Calculated properties

* aqueous conversion of [Bi(C6H4O2)(H2O)3]⁺ (roughly square pyramidal, singlet, ligand bound by 2 phenolic O) to [Bi(C6H4O2)(H2O)5]⁺ (pentagonal bipyramidal, singlet, ligand bound by 2 phenolic O), balanced by liquid water; ligand, in any protonation state: catecholate: ωB97M-V/SMD//B3LYP-D4 with no outer waters (remark: not checked against measurements) change in standard Gibbs free energy at 25 °C 6.2 kJ mol⁻¹
* amorphous 5:1:3 indium-gallium-zinc oxide, In atom (bonded to 6 O; 3.05 Å from the defect) at interstitial H (charge +1; as a hydroxyl; nearest metals In at 2.5 Å, In at 2.5 Å, In at 3.0 Å, In at 3.0 Å and In at 3.0 Å): DFT (r2SCAN) (remark: such values missed their lab check, which had only other elements; a learned potential made the glass) C_Q (e²qQ/h) of ¹¹⁵In -207 MHz, η_Q 0.57
* Ga_Al near the a-Al2O3/a-InGaZn4O7 interface, 2.0 Å into the amorphous Al2O3 from interface 1, at a site bonded to 4 O, Fermi level at the VBM of amorphous InGaZn4O7, against α-Ga and fcc Al: HISS (remark: one site in one model; a hybrid's energy for a metal is a doubtful reference; not checked against measurements) E_form(q = 0) 3.05 eV
* SiF4 on chlorinated monoclinic HfO2(-111) with 2.3 terminal and 6.9 bridging Cl per nm², molecular adsorption, coverage 0.76 nm⁻²: rev-vdW-DF2//r2SCAN+rVV10 (remark: not checked against measurements) E_slab+ads − E_slab − E_ads,free -0.21 eV
* gaseous Cu(iPr-amd)2, iPr-amd: N,N'-diisopropylacetamidinato: PBE0-D3(BJ) molecular dipole moment 0.62 D, energy of the highest-lying occupied molecular orbital -5.36 eV, theoretical HOMO-LUMO energy gap 3.93 eV, E_ZPE 1281.8 kJ mol⁻¹, standard entropy S° at 298 K 750 J/(mol K), harmonic vibrational frequency of the most intense IR band 1596 cm^-1
* gas-phase dissociative ionization e⁻ + Hf(MeCp)(NMe2)3 → Hf(MeCp)(NMe2)2 + NMe2⁺ + 2 e⁻: B2GP-PLYP-D3(BJ)//ωB97X-D3(BJ) (remark: not checked against measurements; a ground state's spin is unsure; the ion is taken intact, though it has a lower isomer) thermochemical onset at 0 K 12.81 eV
* Ir(111) with one fcc-bound O atom per four top-layer Ir atoms (2×2 periodicity), surface Ir atom (bonded to 9 Ir, and to C of the adsorbate; 1.1 Å below the adsorbate-free surface's top heavy atom) beside intact adsorbed CF, coverage = 0.98/nm2: r2SCAN+rVV10 (remark: at best metastable, as a reacted form is lower; a bond of the surface opens) d_min(Ir–Ir) 2.69 Å, length of the longest iridium–iridium bond 2.79 Å, iridium–carbon bond distance to the adsorbate 1.96 Å
* the gas-phase ion-pair formation e⁻ + CClBrI2 → CClI2⁺ + Br⁻ + e⁻: B2GP-PLYP-D3(BJ)//ωB97X-D3(BJ) (remark: not checked against measurements) thermochemical onset at 0 K 6.49 eV